With hybrid DFT (HSE06), we obtain for Mg on Ga's site next to Mg on Ga's site in β-Ga2O3 (C2/m) (charge +1, spin 3/2, on the Ga site with 6 O at a mean 2.00 Å and the Ga site with 6 O at a mean 2.00 Å, about C1 symmetry, nucleus: Mg with 6 O at 1.97 to 2.15 Å, part of the defect, 2.15 Å from the atom with the most spin) (remark: the isotropic part lacks core polarization) a principal ²⁵Mg hyperfine value (smallest in size) of 1.16 MHz, a principal ²⁵Mg hyperfine value (middle in size) of 1.26 MHz and a principal ²⁵Mg hyperfine value (largest in size) of 1.45 MHz.

With hybrid DFT (HSE06), we obtain for Mg on Ga's site next to Zn on Ga's site in zinc-blende GaP (F-43m) (charge -1, spin 1/2, about Cs symmetry, nucleus: Mg with 4 P at 2.45 to 2.52 Å, part of the defect, 2.52 Å from the atom with the most spin) (remark: probably depends on the cell's size; the isotropic part lacks core polarization) a principal ²⁵Mg hyperfine value (smallest in size) of -0.53 MHz, a principal ²⁵Mg hyperfine value (middle in size) of 3.48 MHz and a principal ²⁵Mg hyperfine value (largest in size) of 3.50 MHz.

Calculations on the Mg_Zr-Ta_Zr complex in baddeleyite (ZrO2) (charge -2, spin 1/2, about C1 symmetry, nucleus: Mg with 6 O at 2.04 to 2.28 Å, part of the defect, 3.17 Å from the atom with the most spin) with hybrid DFT (HSE06) (remark: the isotropic part lacks core polarization) yield a principal ²⁵Mg hyperfine value (smallest in size) of -1.03 MHz, a principal ²⁵Mg hyperfine value (middle in size) of -1.04 MHz and a principal ²⁵Mg hyperfine value (largest in size) of -1.43 MHz.

Calculations on the Ga_Mg-Vac_O complex in rock-salt MgO (charge 0, spin 1/2, about C4v symmetry, nucleus: Mg with 5 O at 2.06 to 2.11 Å, 4.03 Å from the atom with the most spin) with hybrid DFT (HSE06) (remark: the isotropic part lacks core polarization) yield a principal ²⁵Mg hyperfine value (smallest in size) of -40.5 MHz, a principal ²⁵Mg hyperfine value (middle in size) of -40.5 MHz and a principal ²⁵Mg hyperfine value (largest in size) of -48.0 MHz.